With DFT-LDA, we obtain for ZrO2 + 6.25 at.% Sc (cation basis), orthorhombic Pbca, antipolar, with 1.56% of O sites empty to balance the dopant charge (on a (111) polar-phase template at +1% epitaxial strain, in its own energetically favored orientation, one Zr30Sc2O63 quasirandom configuration) (remark: not checked against measurements) a pseudocubic short-axis length of 5.012 Å, an intermediate pseudocubic lattice constant of 5.069 Å and a longest pseudocubic lattice parameter of 5.216 Å.
With GGA-PBEsol, we obtain for monoclinic (P21/c) HfO2 with Si on 6.25% of the cation sites (clamped to the polar phase's (001) plane at -1% biaxial strain, in its own lowest orientation, one quasi-random Hf30Si2O64 cell) (remark: not checked against measurements; the monoclinic phase is strongly distorted) a pseudocubic short-axis length of 4.938 Å, an intermediate pseudocubic lattice constant of 5.212 Å and a longest pseudocubic lattice parameter of 5.358 Å.
With r²SCAN+rVV10, we obtain for P21/c HfO2 with 3.12% of the cations replaced by Al and 3.12% by V (σ = 0, single SQS configuration, Hf30AlVO64) (remark: not checked against measurements) a pseudocubic short-axis length of 5.080 Å, an intermediate pseudocubic lattice constant of 5.133 Å and a longest pseudocubic lattice parameter of 5.284 Å.
Calculations on Ge-doped monoclinic Hf0.5Zr0.5O2 (P21/c) with 6.25% of cation sites substituted (on a (111) polar-phase template at 0% epitaxial strain, in its own energetically favored orientation, one Hf15Zr15Ge2O64 quasirandom configuration) with r²SCAN+rVV10 (remark: not checked against measurements; the monoclinic phase is strongly distorted) yield a pseudocubic short-axis length of 5.056 Å, an intermediate pseudocubic lattice constant of 5.159 Å and a longest pseudocubic lattice parameter of 5.387 Å.